DFT results

At the PBEsol level, WTiTe₈ (space group #89) (under biaxial strain of -2.4% in the (001) plane) shows a strain normal to the (001) plane of 0.668 %. At the PBE level, SnHgCu₂Se₄ (space group #82) (under biaxial strain of -2% in the (001) plane) shows a strain normal to the (001) plane of 2.569 %. At the PBEsol level, SiC₃ (space group #115) (under biaxial strain of +1.5% in the (001) plane) shows a strain normal to the (001) plane of -0.635 %. At the PBEsol level, tetragonal Ni₂BaAs₂ (space group #139) (under biaxial strain of +0.75% in the (001) plane) shows a strain normal to the (001) plane of -1.102 %.